{"formula": "SiOCN (amorphous, 11 at% H, model formula Si40O40N18C10H14)", "case": "reaction Si-N + NH3 → Si-NH2 + H-N of one molecule with one Si-N bond, at one 1.75 Å bond picked for a low transition state and for a low product, with the attacked Si bonded to 2 O and 2 N, and the leaving N to 3 Si at angles of 125° and 126° to the bond, in the product", "xc": "r2SCAN+rVV10", "remark": "the glass is a bond-switching model", "Bader charge on Si at the site of attack [e]": 3.19, "net atomic charge of the leaving N from Bader analysis [e]": -2.01, "Bader charge on the N atom of the molecule [e]": -1.69, "Bader charge on the transferred H atom [e]": 0.47}
{"formula": "amorphous SiCN:H dielectric whose H atomic fraction is 39% (represented by Si36N22C28H54)", "case": "reaction Si-N + H2O → Si-OH + H-N of one molecule with one Si-N bond, at one 1.79 Å bond picked for a low product, with the attacked Si bonded to 4 N, and the leaving N to 3 Si at angles of 112° and 127° to the bond, before the molecule comes", "xc": "r2SCAN+rVV10", "remark": "the glass is a bond-switching model", "Bader charge on Si at the site of attack [e]": 3.08, "net atomic charge of the leaving N from Bader analysis [e]": -2.32}
{"formula": "porous organosilicate glass (SiCOH) with two methyl groups to three Si (modelled as Si27C18O45H54)", "case": "reaction Si-O + H2O → Si-OH + H-O of one molecule with one Si-O bond, at one 1.63 Å bond picked for a low product, with the attacked Si bonded to 3 O and 1 C, and the leaving O to 2 Si at an angle of 160° to the bond, before the molecule comes", "xc": "r2SCAN+rVV10", "remark": "the glass is a bond-switching model", "Bader charge on Si at the site of attack [e]": 3.16, "net atomic charge of the leaving O from Bader analysis [e]": -1.66}
{"formula": "hydrogenated amorphous silicon carbonitride (SiCN:H) with 21% H (modelled as Si46N32C26H28)", "case": "reaction Si-H + NH3 → Si-NH2 + H2 of one molecule with one Si-H bond, at one 1.48 Å bond picked as typical, with the attacked Si bonded to 1 H, 1 N and 2 C, and the leaving H to 1 Si, at the transition state", "xc": "r2SCAN+rVV10", "remark": "the glass is a bond-switching model", "Bader charge on Si at the site of attack [e]": 2.82, "net atomic charge of the leaving H from Bader analysis [e]": -0.40, "Bader charge on the N atom of the molecule [e]": -1.52, "Bader charge on the transferred H atom [e]": 0.27}